{"compound": "Cu at the Σ3 (112)[1-10] symmetric tilt grain boundary (coherent twin) in bcc Mo", "system": "substituting for Mo, 2.74 solute atoms per nm²", "method": "r²SCAN", "minimum Cu-Mo distance [Å]": 2.66, "Bader charge qB of the Cu impurity [e]": -0.39, "Δδn (normal expansion, relative to clean GB) [Å]": -0.08}